DFT results

At the DFT-HSE06 level, the (100) face of RbNaS in #129 (t_film = 11.6 Å) shows a mean distance to the nearest neighbour of 2.912 Å, a distance between the film's outermost nuclei of 9.611 Å and a shortest distance between two atoms of 2.633 Å.